Compound & Space group & Functional & Result \\
\hline
Nb3MoGa2C2 & P3m1 & r2SCAN meta-GGA & interband ε2 at 3 eV 21; interband ε2 at 5 eV 12 \\
RuIr2 & P-3m1 & r2SCAN meta-GGA & interband ε2 at 0.5 eV 128; interband ε2 at 0.75 eV 78; interband ε2 at 1 eV 58; interband ε2 at 1.25 eV 47; interband ε2 at 1.5 eV 46; interband ε2 at 2 eV 40 \\
ScRuAl4 & Pmma & r2SCAN meta-GGA & interband ε2 at 3 eV 15; interband ε2 at 5 eV 9.5 \\
PdPt & Pmmn & r2SCAN meta-GGA & interband ε2 at 3 eV 12; interband ε2 at 5 eV 4.4 \\